DFT results

compound, symmetry, functional, atomic volume [Å³/atom]
MgTaPtAu, P4mm, PBEsol, 16.4